First-principles data

ωB97M-V//ωB97X-D3(BJ) run on process e⁻ + Ni(CO)(PF3) → Ni(PF3)⁻ + CO (DEA, gas phase) (remark: not checked against measurements) finished: thermochemical onset at 0 K = 1.02 eV
PBE0-D3(BJ)//ωB97X-D3(BJ) run on gas-phase dissociative ionization e⁻ + Hf(MeCp)2Me(OMe) → Hf(MeCp)Me(OMe) + MeCp⁺ + 2 e⁻ (remark: not checked against measurements; a ground state's spin is unsure) finished: thermochemical onset at 0 K = 11.83 eV
B2GP-PLYP-D3(BJ)//ωB97X-D3(BJ) run on gas-phase dissociative electron attachment e⁻ + NHtBu → tBu + NH⁻, parent molecule: tert-butylaminyl radical (remark: not checked against measurements) finished: thermochemical onset at 0 K = 2.95 eV
B2GP-PLYP-D3(BJ)//ωB97X-D3(BJ) run on the gas-phase dissociative ionization e⁻ + 1-C6H12 → CH2CHCH2CH2 + C2H5⁺ + 2 e⁻, parent molecule: 1-hexene (remark: this method's mean absolute error is over its lab check's limit) finished: thermochemical onset at 0 K = 11.71 eV
ωB97M-V//ωB97X-D3(BJ) run on the gas-phase dissociative ionization e⁻ + SnMe3(dmae) → SnMe3 + dmae⁺ (rearranged) + 2 e⁻, dmae: 2-dimethylaminoethoxo (remark: not checked against measurements) finished: thermochemical onset at 0 K = 8.47 eV
ωB97M-V//ωB97X-D3(BJ) run on the gas-phase dissociative electron attachment e⁻ + MgH2 → MgH + H⁻ (remark: not checked against measurements) finished: thermochemical onset at 0 K = 2.30 eV
ωB97M-V//ωB97X-D3(BJ) run on gas-phase EI fragmentation SnFCl + e⁻ → [SnCl]⁺ + F + 2e⁻ (remark: not checked against measurements) finished: thermochemical onset at 0 K = 12.23 eV
CCSD(T)//ωB97X-D3(BJ) run on the gas-phase ion-pair formation e⁻ + YOBr → YO⁺ + Br⁻ + e⁻ (remark: not checked against measurements) finished: thermochemical onset at 0 K = 6.89 eV
r2SCAN-D4//ωB97X-D3(BJ) run on the gas-phase ion-pair formation e⁻ + ZnEt(iBu) → Zn(iBu)⁺ + C2H5⁻ + e⁻ (remark: not checked against measurements) finished: thermochemical onset at 0 K = 9.85 eV
PBE0-D3(BJ)//ωB97X-D3(BJ) run on reaction WF3(g) + e⁻ → WF2⁻(g) + F(g) (remark: not checked against measurements; a ground state's spin is unsure) finished: thermochemical onset at 0 K = 4.36 eV
CCSD(T)//ωB97X-D3(BJ) run on gas-phase dissociative ionization e⁻ + Ti(OMe)3 → Ti(OMe)2 + OCH3⁺ (rearranged) + 2 e⁻ (remark: not checked against measurements) finished: thermochemical onset at 0 K = 11.98 eV
ωB97M-V//ωB97X-D3(BJ) run on electron-induced dipolar dissociation of gaseous RhF(NH2) into F⁻ and Rh(NH2)⁺ (remark: not checked against measurements; a ground state's spin is unsure) finished: thermochemical onset at 0 K = 8.36 eV
PBE0-D3(BJ)//ωB97X-D3(BJ) run on electron-impact dissociative attachment of MnCl(CO)5 gas forming Mn(CO)5 and Cl⁻ (remark: not checked against measurements) finished: thermochemical onset at 0 K = -0.46 eV
B2GP-PLYP-D3(BJ)//ωB97X-D3(BJ) run on gas-phase dissociative ionization e⁻ + ZrF2(NMe2)2 → ZrF(NMe2)2 + F⁺ + 2 e⁻ (remark: not checked against measurements) finished: thermochemical onset at 0 K = 24.08 eV
CCSD(T)//ωB97X-D3(BJ) run on reaction Zr(O)H2(g) + e⁻ → Zr(O)H⁻(g) + H(g) (remark: not checked against measurements; some of this molecule's thresholds have a large triples correction; spin-contaminated) finished: thermochemical onset at 0 K = 1.61 eV
r2SCAN-D4//ωB97X-D3(BJ) run on gas-phase ion-pair formation e⁻ + TaCl5(py) → TaCl5⁻ + pyridine⁺ + e⁻, py: pyridine (remark: not checked against measurements) finished: thermochemical onset at 0 K = 7.70 eV